MoO6W, ultrathin sheet, biaxially strained in plane by -0.8% by HSE06 -> average nearest-neighbor distance ⟨dNN⟩ 1.760 Å, vertical distance between the top and bottom atoms 6.368 Å, shortest W–X distance (X in the first shell) 1.681 Å, d_max from W to its first coordination shell 2.009 Å
trigonal Ga2Ir3Ti5 [P3m1], at the lattice parameters of Ti5Cu3Ga2 by r2SCAN -> average nearest-neighbor distance ⟨dNN⟩ 2.690 Å, mean distance between the iridium site and the 12 closest atoms 2.763 Å
BaMnNiAs2 [I-4m2], spins up-up-down by PBEsol -> average nearest-neighbor distance ⟨dNN⟩ 2.571 Å
orthorhombic IrMnTi [Imma], at the lattice parameters of ZrMnIr by PBEsol -> average nearest-neighbor distance ⟨dNN⟩ 2.626 Å, mean distance between the titanium site and the 16 closest atoms 3.015 Å
triclinic AlFSe [P-1], at the lattice parameters of AlTeF by rev-vdW-DF2 -> average nearest-neighbor distance ⟨dNN⟩ 2.042 Å, mean distance between the selenium site and the 3 closest atoms 2.520 Å
tetragonal Cr4MoTa5 [P4/mmm], at the lattice parameters of Ta5W4Mo by r2SCAN -> average nearest-neighbor distance ⟨dNN⟩ 2.784 Å, mean distance between the chromium site and the 8 closest atoms 2.779 Å
InAlPBi [P3m1], on the lattice of InAlPSb by r2SCAN -> average nearest-neighbor distance ⟨dNN⟩ 2.484 Å, mean distance between the bismuth site and the 4 closest atoms 2.709 Å
monoclinic O9P2Ti2 [P2_1/c], uniaxially strained by +1.6% along [010], zero transverse strain by HSE06 -> average nearest-neighbor distance ⟨dNN⟩ 1.584 Å, shortest Ti–X distance (X in the first shell) 1.706 Å, d_max from Ti to its first coordination shell 1.978 Å
monoclinic BiGeIn [Cm], at the lattice parameters of InGeSb by PBEsol -> average nearest-neighbor distance ⟨dNN⟩ 2.794 Å, average distance from the Bi site to its first coordination shell 3.024 Å
rhombohedral Nb2Os3Sn2 [R3m], uniaxially strained by -3% along [0001], zero transverse strain by r2SCAN -> average nearest-neighbor distance ⟨dNN⟩ 2.635 Å, shortest Sn–X distance (X in the first shell) 2.609 Å, d_max from Sn to its first coordination shell 3.301 Å
tetragonal BrCl5K2V [I4mm], at the lattice parameters of Tl2VCl5Br by r2SCAN -> average nearest-neighbor distance ⟨dNN⟩ 2.581 Å, mean distance between the potassium site and the 12 closest atoms 3.486 Å
rhombohedral MgO6PbTiZn [R3], at the lattice parameters of MgZnPbMnO6 by r2SCAN -> average nearest-neighbor distance ⟨dNN⟩ 1.954 Å, mean distance between the titanium site and the 6 closest atoms 1.979 Å
rhombohedral CoMg3O6 [R-3], at the lattice parameters of Mg3IrO6 by r2SCAN -> average nearest-neighbor distance ⟨dNN⟩ 1.926 Å, mean distance between the cobalt site and the 6 closest atoms 1.859 Å
rhombohedral Au3Mg4Sn [R-3m], at the lattice parameters of Mg4Au3Ga by r2SCAN -> average nearest-neighbor distance ⟨dNN⟩ 2.753 Å, mean distance between the tin site and the 14 closest atoms 3.058 Å
triclinic C6H12N2PdS4 [P-1], (100) biaxial strain, ε∥ = -3%, ε⊥ = 0 by HSE06+D3 -> average nearest-neighbor distance ⟨dNN⟩ 1.273 Å, shortest Pd–X distance (X in the first shell) 2.301 Å, d_max from Pd to its first coordination shell 2.322 Å
Ge3S4SeTe, ultrathin sheet by r2SCAN -> average nearest-neighbor distance ⟨dNN⟩ 2.444 Å, vertical distance between the top and bottom atoms 3.247 Å, cell length a 6.110 Å, unit-cell edge length b 10.58 Å, mean distance between the germanium site and the 6 closest atoms 2.499 Å